DFT results

crystal, symmetry, case, method, remark, result
GaAlAs2, P3m1, -, r2SCAN, -, direction-averaged hole mass mh (harmonic mean) 0.221 m_0
CdCu₂GeSeS₃, "P1, #1", -, HLE16, -, direction-averaged hole mass mh (harmonic mean) 0.574 m_0
GaBr₂ (gallium bromide), "C2/m, #12", at 6 GPa, r2SCAN+rVV10, doubtful, direction-averaged hole mass mh (harmonic mean) 0.646 m_0
C₄H₁₂Pb, "Pnma, #62", -, LDA, doubtful, direction-averaged hole mass mh (harmonic mean) 4.508 m_0
Pb₂SnMg₂Se₅ (lead tin magnesium selenide), "I4mm, #107", -, TPSS, -, direction-averaged hole mass mh (harmonic mean) 0.228 m_0
Fe2P2O7, C2/m, +0.5% uniaxial strain along [010], PBEsol, doubtful: the gap is so narrow that the bands may be inverted, direction-averaged hole mass mh (harmonic mean) 5.200 m_0
PbI₂ (lead iodide), -, "2D slab, +1% biaxial strain in its plane", rSCAN, -, direction-averaged hole mass mh (harmonic mean) 1.342 m_0; E_strain 0.753 meV per atom; mean normal membrane stress (tension positive) 0.193 N/m
ordered AlSe₀.₅S₀.₅, -, "2D slab, on the lattice of Ga2SeS", r2SCAN, -, direction-averaged hole mass mh (harmonic mean) 2.603 m_0
MnTiF₆ (manganese titanium fluoride), "Fm3̄m, #225", -1% biaxial strain in the (111) plane, PBEsol, doubtful, direction-averaged hole mass mh (harmonic mean) 1.379 m_0
TiZr₂SrBa₂O₉, "P3̄m1, #164", on the lattice of Ba2SrZr2PbO9, mTASK, doubtful, direction-averaged hole mass mh (harmonic mean) 1.365 m_0
MgSn₃O₄ (magnesium tin oxide), "P4mm, #99", -, revTPSS, -, direction-averaged hole mass mh (harmonic mean) 0.843 m_0
Li₂MgCdSb₂ (lithium magnesium cadmium antimonide), "P4̄m2, #115", -, PBEsol, -, direction-averaged hole mass mh (harmonic mean) 0.164 m_0; GH 25.24 GPa; polycrystalline Young's modulus (Hill) 62.78 GPa; elastic constant C11 78.03 GPa; elastic constant C12 17.67 GPa
C₃H₃BrO₂, "Cmc2₁, #36", at 1 GPa, OFR2, -, direction-averaged hole mass mh (harmonic mean) 5.070 m_0; median optical transition energy E_med 8.239 eV
KAgCdS2, P2/c, -, r2SCAN, -, direction-averaged hole mass mh (harmonic mean) 1.038 m_0
C₁₆H₄F₁₀N₄, "P1̄, #2", at 1 GPa, r2SCAN+D3(BJ), doubtful, direction-averaged hole mass mh (harmonic mean) 2.359 m_0
Cu₂InGaS₄ (copper indium gallium sulfide), "I4̄2m, #121", at 3 GPa, TASK, -, direction-averaged hole mass mh (harmonic mean) 0.483 m_0